Simulation summary

crystal; space group; functional; minimum terbium–selenium bond distance d_min [Å]; minimum actinium–selenium bond distance d_min [Å]; minimum cesium–selenium bond distance d_min [Å]
Cs3TbAc2Se6; C2/m; r²SCAN+rVV10; 2.93; 3.11; 3.58